DFT results

Formula & Space group & Case & Theory & Distance between the Ga-As neighbours that the load stretches most (at 0% tensile strain) [Å] & Distance between the Ga-As neighbours that the load stretches most (at 1.2% tensile strain) [Å] & Distance between the Ga-As neighbours that the load stretches most (at 3% tensile strain) [Å] & Distance between the Ga-As neighbours that the load stretches most (at 6% tensile strain) [Å] & Distance between the Ga-As neighbours that the load stretches most (at 9% tensile strain) [Å] & Distance between the Ga-As neighbours that the load stretches most (at 12% tensile strain) [Å] \\
\hline
GaAs & F-43m & uniaxial strain ⊥ (111), zero transverse strain & r²SCAN & 2.455 & 2.475 & 2.507 & 2.568 & 2.637 & 2.723 \\